1. Si3CGe2 (space group Cm), neutral C vacancy, 36-atom cell, from the pure elements: SevenNet-0 (machine-learned potential) defect formation energy -0.06 eV
2. Ca2 Zn3 (space group No. 71), (100) face, film thickness 6.6 Å: r2SCAN average nearest-neighbour interatomic distance 2.764 Å, distance between the top and bottom atomic planes of the slab 4.627 Å, shortest interatomic distance 2.403 Å